SiGe9 [R3m]
functional: GFN1-xTB (tight binding)
lowest q = 0 optical phonon frequency ν_opt (minus sign if imaginary): 38.57 cm-1

MoWTaN3 [R3], biaxially strained by +0.75% in the (0001) plane
functional: DFT (PBE)
lowest q = 0 optical phonon frequency ν_opt (minus sign if imaginary): 148.5 cm-1

α-cobalt, biaxially strained by -0.8% in the (0001) plane
functional: MEAM (force field)
lowest q = 0 optical phonon frequency ν_opt (minus sign if imaginary): 155.8 cm-1

ZnAgIn2 [Fm-3m]
functional: PET-OMAD-S (machine-learned potential)
lowest q = 0 optical phonon frequency ν_opt (minus sign if imaginary): 65.27 cm-1